Computed values

Formula  Symmetry  Method  Mean atomic volume [Å3/atom]
AuGaZn3  P21  r2SCAN  16